- gaseous MoCl5(SMe2), name: pentachloro(dimethyl sulfide)molybdenum: ωB97M-V//ωB97X-D3(BJ) (remark: not checked against measurements; far from the other functionals; a ground state's spin is unsure) AIE 8.82 eV